Calculated properties

compound; space group; functional; energy of formation [eV per atom]
Al3SiCP2N; Pm; r2SCAN; -0.64